HfO2 (polar orthorhombic, No. 29) doped with Y and Ta on 6.25% and 6.25% of the cation sites respectively, -2% biaxial strain relative to the polar phase's (001) plane, lowest-energy orientation for this phase, one Hf28Y2Ta2O64 SQS cell
functional: HSE06 on r2SCAN+rVV10 geometries
remark: not checked against measurements
HOMO energy relative to the polar Pca2_1 film, anion-aligned: -0.05 eV
conduction band minimum relative to that of the polar Pca21 film (aligned at the anions): -0.07 eV

antipolar orthorhombic (Pbca) HfO2 with Lu on 6.25% of the cation sites and compensating vacancies on 1.56% of the O sites, clamped to the polar phase's (111) plane at +2% biaxial strain, in its own lowest orientation, one quasi-random Hf30Lu2O63 cell
functional: HSE06 on r2SCAN+rVV10 geometries
remark: not checked against measurements
HOMO energy relative to the polar Pca2_1 film, anion-aligned: -0.08 eV
conduction band minimum relative to that of the polar Pca21 film (aligned at the anions): 0.16 eV

tetragonal (P42/nmc) ZrO2 with Ca on 6.25% of the cation sites and compensating vacancies on 3.12% of the O sites, clamped to the polar phase's (001) plane at 0% biaxial strain, in its own lowest orientation, one quasi-random Zr30Ca2O62 cell
functional: HSE06 on r2SCAN+rVV10 geometries
remark: not checked against measurements; the polar phase is strongly distorted; the tetragonal cell is distorted, and is tetragonal only on average
HOMO energy relative to the polar Pca2_1 film, anion-aligned: -0.08 eV
conduction band minimum relative to that of the polar Pca21 film (aligned at the anions): 0.10 eV